[r2SCAN] AlB2-type yttrium diboride (P6/mmm, No. 191): shear modulus = 157.5 GPa, Young's modulus = 360 GPa